HfAs (R3m)
functional: DFT (r2SCAN)
out-of-plane (c-axis) ρλ product: 89.62 10⁻¹⁶ Ω m²